r²SCAN+rVV10//rev-vdW-DF2 predicts that CH3CHC_ads on ruthenium (10-15) (remark: the same calculation in rev-vdW-DF2 missed its lab check) has an E_form using CH4 gas and H2 gas as references of 1.77 eV.